Computed values

| Formula | Space group | Functional | Result |
|---|---|---|---|
| BiCaZn | I4/mmm | HSE | elastic constant C33 80.47 GPa; elastic constant C44 3.78 GPa; Poisson's ratio (Hill average) 0.350 |
| Li₃NaS₄Ti | P4̄3m | r²SCAN | hole mass (harmonic mean over directions) 1.814 m_e |